Calculated properties

[HSE06] (101)-oriented Nb5W4Al surface (P4/mmm), 9.5 Å film: work function = 3.91 eV
[PBEsol] (100)-oriented Pt2Ni5 surface (C2/m), 11.9 Å film: surface energy = 2.70 J/m2